Calculated properties

## Si11GeN16 (P1, No. 1), [001] axis strained uniaxially by +2%
DFT-PBEsol results
energy relative to the unstrained cell: 4.201 meV/atom
uniaxial stress, positive in tension: 6.435 GPa

## GaAlN2 (P3m1, No. 156), -0.8% equibiaxial strain in (0001)
PET-OMat-S (machine-learned potential) results
energy relative to the unstrained cell: 1.855 meV/atom
mean in-plane stress, positive in tension: -3.443 GPa